| crystal | space group | system | theory | remark | result |
|---|---|---|---|---|---|
| free-standing Hf$_{0.5}$Zr$_{0.5}$O$_2$ slab (parent phase: tetragonal P42/nmc, orientation: (112), cation layers: 8) | - | hkl relative to a 3.6 Å × 3.6 Å × 5.2 Å cell, alternating Hf and Zr cation planes, unpassivated | r2SCAN+rVV10 | not checked against measurements; the film left that phase as it relaxed, and what it became depends on the search | excess stress per surface in the direction of the 5.06 Å cell edge (positive values tensile) -2.87 N/m; surface excess stress per side of the slab, at right angles to the 5.06 Å cell axis (negative if compressive) -0.37 N/m; abs. excess shear stress (per face, along the 5.06 Å cell axis) 0.03 N/m |
| AlN (wurtzite), In content 12.5% and La content 12.5% of cation sites | - | zero stress, one Al$_{36}$In$_6$La$_6$N$_{48}$ special quasirandom structure (SQS), single-domain | r²SCAN | the same calculation in r2SCAN+rVV10 missed its lab check | piezoelectric strain coefficient d$_{33}$ 7.5 pm/V; piezoelectric strain coefficient d$_{31}$ -3.3 pm/V; piezoelectric strain coefficient d$_{15}$ -6.2 pm/V; piezoelectric strain coefficient d33,f of a laterally clamped film, along c 5.17 pm/V |
| the reaction HCHO* → HCO* + H* on Hf/N-terminated HfN(100) | - | - | optB88-vdW//rev-vdW-DF2 | the same calculation in rev-vdW-DF2 missed its lab check; the program warned about an electronic state | E$_{TS}$ − E$_{IS}$, with the adsorbed reactant as initial state 1.06 eV; TS energy vs. gas-phase reactant -1.49 eV |
| α-quartz SiO2 | P3221 | Mg on Si's site next to N on O's site, charge +2, spin 1/2, about C1 symmetry, nucleus: Si with 4 O at 1.59 to 1.70 Å, 2.71 Å from the atom with the most spin | HSE06 | the isotropic part lacks core polarization | Si-29 contact hyperfine constant -15.1 MHz; anisotropic part b of the silicon-29 hyperfine interaction (where A∥ = a + 2b) -1.72 MHz |
| amorphous InGaZnO4 (cooled at 3 K/ps) | - | O atom (bonded to 1 In, 1 Ga and 2 Zn; 2.25 Å from the defect) at interstitial H (charge -1; as H on metal; nearest metals Zn at 1.6 Å, Ga at 2.0 Å, Zn at 2.2 Å, Zn at 2.8 Å and Ga at 2.9 Å) | r²SCAN | such values missed their lab check; a learned potential made the glass; usually not the lowest form at this charge; the sign means little, as η is near 1 | ¹⁷O quadrupole coupling C_Q (eQV_zz/h) -1.47 MHz; η (EFG) 0.93 |
| otherwise hydrogen-saturated 2×1 silicon (001) surface | - | band of the umbrella of SiH3 bonded to Ge (one mode per cell) at the reacting site after the step SiH3CH3(g) → SiH3* + CH3* (at the two atoms of one dimer (bare Ge and bare Ge)), cell area 2.4 nm² | PBEsol | not checked against measurements; the product may have lower forms; rough, from few k-points | infrared intensity per cell, sum of the two in-plane polarizations 140 km/mol |
| single Zn atom on freestanding 1H-WSe$_2$ monolayer with an Se divacancy formed by removing the top and bottom Se atoms of one column | - | - | RPBE on r2SCAN+rVV10 geometries | not checked against measurements; assumes that the spin changes freely | energy barrier for passing through the monolayer from the landing site 2.11 eV |
| a free-standing (001) film of 2 cation layers cut from tetragonal (P42/nmc) HfO2 | - | indexed on a 3.6 × 3.6 × 5.2 Å cell, with 2 H2O taken up on each face per 25 Å² cell | r2SCAN+rVV10 | not checked against measurements; the film left that phase as it relaxed, and what it became depends on the search | average net cation charge from Bader analysis in cation layer 1 from the surface, mean of both surfaces 2.69 e |